Computed values

According to AM05, Rb2PdF2I2 (Pmm2) (remark: doubtful: it includes the strain energy of another functional's geometry) has a formation energy per atom of -1.53 eV atom⁻¹.
At the PBEsol level, ordered Cd₀.₅Hg₀.₅O (I-42d) shows a formation energy per atom of -0.61 eV atom⁻¹.
At the HSE06 level, Al₂InP₃ (P6₃22) shows a formation energy per atom of -0.20 eV atom⁻¹.
At the MACE-MPA-0 (machine-learned potential) level, Ba2HfS4 (I4/mmm) shows a formation energy per atom of -1.93 eV atom⁻¹.
According to r²SCAN, Rb₂CdF₂Br₂ (I4/mmm) has a formation energy per atom of -2.27 eV atom⁻¹.
According to HSE06, MnGa₂S₂Se₂ (P1) has a formation energy per atom of -0.88 eV atom⁻¹.
At the HSE06 level, ZnHfN₂ (R-3m) shows a formation energy per atom of -0.96 eV atom⁻¹.
At the vdW-DF3-opt2 level, PtPdAgSb (F-43m) shows a formation energy per atom of -0.19 eV atom⁻¹.
At the WC level, Zn₂InPN₄ (Pmn2₁) (remark: doubtful: it includes the strain energy of another functional's geometry) shows a formation energy per atom of -0.54 eV atom⁻¹.
According to r²SCAN+D3(BJ), Cd₂GeSiAs₄ (I-4) (remark: doubtful: it includes the strain energy of another functional's geometry) has a formation energy per atom of -0.16 eV atom⁻¹.
According to HSE06, Cu₂FeI₄ (I-42m) has a formation energy per atom of -0.56 eV atom⁻¹.
According to PET-OMat-S (machine-learned potential), Au₂CdSiS₄ (I-42m) has a formation energy per atom of -0.30 eV atom⁻¹.
At the SOGGA11 level, CaMo₂O₄ (I4₁/amd) shows a formation energy per atom of -1.50 eV atom⁻¹.
At the r²SCAN level, HfZr₂GeO₈ (C2/m) shows a formation energy per atom of -3.25 eV atom⁻¹.
At the HSE06 level, Ru₂Ni (I4/mmm) shows a formation energy per atom of 0.24 eV atom⁻¹.
At the MS2 level, RuCo₂Ag (P3m1) (remark: doubtful: it includes the strain energy of another functional's geometry) shows a formation energy per atom of 0.28 eV atom⁻¹.